{"compound": "α-GeTe", "space_group": "R3m", "system": "C on Ge's site", "method": "DFT-HSE06", "remark": "this charge state isn't settled", "nearest-neighbour distance d_NN of C (neighbour: Ge), charge 0 [Å]": 2.00, "C dopant offset from the lattice site at q = 0 [Å]": 2.76, "nearest-neighbour distance d_NN of C (neighbour: Ge), charge -2 [Å]": 2.02, "C dopant offset from the lattice site at q = -2 [Å]": 2.51}
{"compound": "triclinic ordered GeSe0.75S0.25", "space_group": "P-1", "system": "S-site C, ordered alloy", "method": "DD-RSH-CAM", "nearest-neighbour distance d_NN of C (neighbour: Ge), charge 0 [Å]": 1.82, "C dopant offset from the lattice site at q = 0 [Å]": 0.44, "nearest-neighbour distance d_NN of C (neighbour: Ge), charge -1 [Å]": 2.03, "C dopant offset from the lattice site at q = -1 [Å]": 0.32, "nearest-neighbour distance d_NN of C (neighbour: Ge), charge -2 [Å]": 2.01, "C dopant offset from the lattice site at q = -2 [Å]": 0.31}
{"compound": "Ge", "system": "C in an interstitial position", "method": "DFT-r2SCAN", "nearest-neighbour distance d_NN of C (neighbour: Ge), charge +1 [Å]": 1.87, "nearest-neighbour distance d_NN of C (neighbour: Ge), charge 0 [Å]": 1.88, "nearest-neighbour distance d_NN of C (neighbour: Ge), charge -1 [Å]": 1.91}
{"compound": "quartz-type GeO2", "system": "O-site C", "method": "DD-RSH-CAM", "remark": "this charge state isn't settled", "nearest-neighbour distance d_NN of C (neighbour: Ge), charge -2 [Å]": 1.82, "C dopant offset from the lattice site at q = -2 [Å]": 0.32}